First-principles data

formula, space group, case, method, lowest zone-centre optic mode frequency (negative when imaginary) [cm-1]
ordered WSe0.5Te1.5, "P3m1, trigonal", "ε_biax = +3.6% in the (0001) plane, all other strains zero", rVV10, 17.36